Simulation summary

SnSb2S2Te2 (space group R3m), atomically thin sheet, 1 ML
functional: r²SCAN
remark: doubtful
electron affinity: 4.07 eV

Pd3Ni (space group C2/c), (001) surface plane, film 6.6 angstroms in thickness
functional: LDA
remark: doubtful: it includes the strain energy of another functional's geometry
surface energy: 1.93 J/m²